DFT results

Formula & Symmetry & System & Method & Remark & Result \\
\hline
cubic ruthenium aluminide & Pm-3m & randomly distributed substitutional Ti on Al sites, concentration 6% on the aluminum sublattice, 2.8 per 100 sites overall, frozen ions, orientationally averaged & r2SCAN + Kubo-Greenwood on PBEsol geometries & - & residual resistivity 9.0 μΩ cm; residual resistivity per defect concentration 3.2 μΩ cm per % of sites \\
amorphous-phase GeSe & - & reaction Ge-Se + CH3OH → Ge-OCH3 + H-Se of one molecule with one Ge-Se bond, typical-bond average, N = 3 & r2SCAN on r2SCAN+rVV10 geometries & the same calculation in r2SCAN+rVV10 missed its lab check on reaction energies; a learned potential made the glass; many such bonds gave no path; at some sites the search may have missed a lower form; at some sites it includes a lasting rearrangement of the glass & reaction energy (from the free gas and the empty glass, negative if favourable) 2.00 eV \\
a-InGaZnO4 cooled at a rate of 270 × 10¹² K/s & - & 10 non-hydroxyl O atoms (those within 4 Å of the defect) at interstitial H (charge -1; as a hydroxyl; nearest metals In at 2.4 Å, In at 2.6 Å, Zn at 2.6 Å, Zn at 2.8 Å and Ga at 2.9 Å) & r²SCAN & not checked against measurements; a learned potential made the glass; it may ionize in a larger cell; metals trap two of the electrons, and in HSE06 such forms are almost never as stable as charge +1; includes a lasting rearrangement of the glass; without the cell's charged background, about 0.2 eV higher per unit of positive charge & mean initial-state O 1s binding-energy shift (relative to the same atoms without the defect) -0.01 eV \\
chlorinated rutile TiO2(110), with 2.6 terminal Cl and 2.6 bridging Cl per nm² & - & surface Ti atom (bonded to 5 O, and to F of the adsorbate; 2.2 Å below the adsorbate-free surface's top heavy atom) beside reacted F2 (split into 2 × F (on Ti)), θ = 0.87 nm⁻² & r2SCAN on r2SCAN+rVV10 geometries & other products may be lower & Bader charge of Ti (ground state) 2.37 e \\
first TS of the aqueous InCl2(H2O)-NHIn(OH)2(H2O) + H3PO4 reaction (In-N bond breaking, cluster model of InN) & - & 3 further explicit waters, etchant at 1 mol/L, a path on which the metal first binds the new group; at this point: In-O forms & ωB97M-V/SMD//B3LYP-D4 & - & In-N Wiberg bond order (bond to the leaving group) 0.50; intrinsic atomic orbital charge on the central In 1.29 e; intrinsic atomic orbital charge on the leaving N -0.99 e; In-O Wiberg bond order (forming bond) 0.06 \\
an extra S atom in amorphous WN & - & mean over cells, most stable site half filled in equilibrium with ideal triplet S2 gas & PBEsol on rescaled r2SCAN geometries & not checked against measurements; the glass itself settled at a site, which makes this unsure; a most stable site has a host atom moved to another place, and a lower one may have been missed; a learned potential made the glass & log10 of the gas pressure in bar (25 °C) -32.5; log10 of the gas pressure in bar (100 °C) -23.9; log10 of the gas pressure in bar (400 °C) -8.9 \\
cubic gallium arsenide & - & N interstitial (N_i), most stable configuration of each charge state & HSE06 & - & relaxation volume (charge -1, Fermi level at the valence band top) 10.6 Å³; relaxation volume (charge -1, Fermi level at the conduction band bottom) -8.3 Å³; slope of the formation energy with tensile biaxial strain in the (001) plane (charge -1, Fermi level at the valence band top, minimum over orientations) -113 meV/%; slope of the formation energy with tensile biaxial strain in the (001) plane (charge -1, Fermi level at the valence band top, maximum over orientations) 63 meV/%; slope of the formation energy with tensile strain under uniaxial stress along [110] (charge -1, Fermi level at the valence band top, minimum over orientations) -66 meV/%; slope of the formation energy with tensile strain under uniaxial stress along [110] (charge -1, Fermi level at the valence band top, maximum over orientations) 57 meV/% \\
clean Si0.75Ge0.25(001)-2×1 & - & band of the scissor of AsH2 bonded to Si (one mode per cell) at the reacting site after the step AsH3(g) → AsH2* + H* (at the two atoms of one dimer (bare Si and bare Si)), A_cell = 2.4 nm² & GGA-PBEsol & not checked against measurements; the product may have lower forms; rough, from few k-points & infrared intensity (per cell, summed over both in-plane directions) 26 km/mol \\
gas-phase ion-pair formation e⁻ + As(NH2)(NHtBu)2 → As(NH2)(NHtBu)⁻ + NHtBu⁺ (rearranged) + e⁻ & - & - & ωB97M-V//ωB97X-D3(BJ) & not checked against measurements & thermochemical threshold energy at 0 K 6.94 eV \\
monoclinic hafnium oxide & - & Si–Si complex (Si_Hf–Si_Hf), charge +1, C1 symmetry, local vibrational mode: the 2nd highest of 2, mainly a stretch of O-Si & PBEsol at r2SCAN's lattice & its lab check passed, but had no case like this & harmonic wavenumber (96-site cell, one k-point) 837 cm-1 \\
individual Ag atom on the (110) surface of Cu & - & - & transition-state theory on PBEsol with r2SCAN+rVV10's prefactor & the same calculation in r2SCAN+rVV10 missed its lab check on barriers; the prefactor is assumed, and may be tenfold off & rate per path of exchange with a surface atom (25 °C) 48000 s⁻¹; rate per path of exchange with a surface atom (100 °C) 1.6e+06 s⁻¹; rate per path of exchange with a surface atom (250 °C) 8.4e+07 s⁻¹; rate per path of exchange with a surface atom (400 °C) 7.6e+08 s⁻¹ \\
a single Ni adatom on Ag(111) under 3% of biaxial tension & - & - & RPBE & not checked against measurements & hopping diffusion barrier in the easiest direction 0.041 eV \\